Calculated properties

Within DFT-r2SCAN, the point defect N_O (3-fold site) in rhombohedral MgNi4O8 in R-3m, rhombohedral (12.5% N) (remark: doubtful: the moment doesn't fit the electron count, so bands are partly filled on this k-mesh) is found to have a total spin moment per cell of 1.194 μB and a largest local spin magnetic moment μ_spin of 1.073 μB.
The neutral point defect Vac_Al (site 5 of 6) in trigonal Ir3RhAl6 in P3m1, trigonal (30-atom cell) was studied in HSE12s, where its electronic DOS in a window of about ±0.4 eV centered on the Fermi energy equals 0.421 states/eV per atom.
The (110) surface of TaW2Mo4 in I4mm (4.5 Å film) was studied in DFT-HSE06, where its computed VBM–CBM gap equals 0.00 eV.
Within vdW-DF-C09, the (11-20) surface of Mg4CdTe5 in R3m (4.6 Å film) (remark: doubtful: it includes the strain energy of another functional's geometry) is found to have a surface formation energy of 0.43 J/m2.
Within DFT-r2SCAN, a film with its surfaces parallel to the (110) planes of YMnAu4 (about 8 Å thick, with Ag for the outermost Au) is found to have a magnetization M of 0.73 μ_B/atom.
Within PBEsol+DMFT, the neutral point defect Vac_Zr in tetragonal ZrMn2B2 in I4/mmm, tetragonal (25-atom cell) is found to have a largest persistent d-electron local moment in the paramagnet of 1.166 μB and a maximum equal-time d-shell moment of 2.261 μB.
Within DFT-r2SCAN, the point defect C_N (site 4 of 4) in hexagonal TiMo7N8 in P-6m2, hexagonal (12.5% C) is found to have an electronic DOS in a window of about ±0.4 eV centered on the Fermi energy of 0.431 states/eV per atom.
The (010) surface of Au8Ag3Al2 in Cmmm (14.9 Å film) was studied in DFT-PBEsol, where its electron work function equals 4.33 eV.
Within r2SCAN+D3(BJ)-ATM, a neutral He interstitial in K2IrF6 in P-3m1 (27-atom cell) is found to have a total spin moment per cell of 3 μB and a largest local spin magnetic moment μ_spin of 0.603 μB.
Within HISS, the (110) surface of TaCu2Al in P4mm (4.0 Å film) is found to have an electron work function of 4.36 eV.
the orthorhombic Sc3FeC4 (100) surface in Immm, orthorhombic (5.0 Å film) was studied in r2SCAN+rVV10, where its magnetization M equals 0.39 μ_B/atom.
the cubic Pd2AuBi (110) surface in Fm-3m, cubic (9.3 Å film) was studied in r2SCAN+SOC (remark: doubtful), where its electronic DOS in a window of about ±0.2 eV centered on the Fermi energy equals 0.450 states/eV per atom.
Within DFT-HSE06, orthorhombic YAu3 in Pmmn, orthorhombic is found to have an electronic DOS in a window of about ±0.2 eV centered on the Fermi energy of 0.265 states/eV per atom.
cubic CsNa2Bi in Fm-3m, cubic was studied in DFT-PBEsol, where its formation energy from the elements equals -0.37 eV/atom.
Within AM05, Ga substituting for Zn in Rb2ZnAsH in P21/m (1 in 6) (remark: doubtful: it includes the strain energy of another functional's geometry) is found to have a substitutional energy of 0.53 eV.
Within DFT-PBEsol, the cubic TiNb2Mo (110) surface in F-43m, cubic (9.1 Å film) is found to have an electronic DOS in a window of about ±0.2 eV centered on the Fermi energy of 1.296 states/eV per atom.
Within DFT-PBEsol, the point defect N_O (site 5 of 6) in triclinic ordered SrHf0.75Ti0.25O3 in P-1, triclinic (1 in 24) is found to have a substitutional energy of 5.60 eV.
the orthorhombic Ag4Cu (110) surface in Pmmm, orthorhombic (6.8 Å film) was studied in DFT-PBEsol, where its surface formation energy equals 1.07 J/m2.
Within DFT-r2SCAN, tetragonal FrLiWO4 in I-4, tetragonal is found to have a computed widest DOS gap near the Fermi level EF of 4.994 eV and a computed highest occupied to lowest unoccupied eigenvalue gap of 4.994 eV.
Within DFT-HSE06, the point defect Nb_Si in ε-FeSi-type NiSi (1 in 16) is found to have a substitutional energy of 0.04 eV.
Within mBJ, a neutral Ge-on-Si antisite (site 4 of 4) in SnSi7Ge8 in P-42m (32-atom cell) is found to have a computed widest DOS gap near the Fermi level EF of 1.052 eV and a computed highest occupied to lowest unoccupied eigenvalue gap of 1.052 eV.
A neutral Ti interstitial in HfTi4N4 in I4/m (36-atom cell) was studied in DFT-r2SCAN, where its electronic DOS in a window of about ±0.4 eV centered on the Fermi energy equals 0.471 states/eV per atom.
rhombohedral HfTi3Cr3N7 in R3m, rhombohedral was studied in PET-OMat-S (machine-learned potential), where its bulk modulus B0 equals 223 GPa.
the hexagonal Nb2Cu3Al (10-10) surface in P6_3/mmc, hexagonal (8.5 Å film) was studied in DFT-r2SCAN, where its surface formation energy equals 2.12 J/m2.
Within r2SCAN+D3(BJ)-ATM, the monoclinic In4HgTe3 (110) surface in P2/c, monoclinic (11.1 Å film) (remark: doubtful: it includes the strain energy of another functional's geometry) is found to have a surface formation energy of 0.39 J/m2.
Within MACE-MPA-0+D3(BJ) (machine-learned potential), Sc substituting for Ba in cubic BaZrO3 in Pm-3m (1 in 8) is found to have a substitutional energy of 0.89 eV.
The neutral point defect Cu_i in rhombohedral In2PbBr6 in R3, rhombohedral (36-atom cell) was studied in DFT (LDA), where its total spin moment per cell equals 0.937 μB and its largest local spin magnetic moment μ_spin equals 0.316 μB.
Within DFT-PBEsol, the cubic RuPdAs (110) surface in F-43m, cubic (6.1 Å film) is found to have an electronic DOS in a window of about ±0.2 eV centered on the Fermi energy of 0.930 states/eV per atom.
Within DFT-HSE06, rhombohedral TlAgMnSnBr6 in R3, rhombohedral is found to have a magnetization M of 0.50 μ_B/atom.
Within PET-OMAD-S+D3(BJ) (machine-learned potential), monoclinic Mg2CdSe3 in Cc, monoclinic is found to have a volume per atom of 25.9 Å³ per atom.
Within optB88-vdW, the hexagonal BaPdP (11-20) surface in P-6m2, hexagonal (10.4 Å film) (remark: doubtful: it includes the strain energy of another functional's geometry) is found to have a surface formation energy of 0.94 J/m2.
Cr substituting for Cu in Cu3N in Pm-3m (1 in 24) was studied in DFT (LDA) (remark: doubtful: the moment doesn't fit the electron count, so bands are partly filled on this k-mesh), where its total spin moment per cell equals 4.265 μB and its largest local spin magnetic moment μ_spin equals 3.534 μB.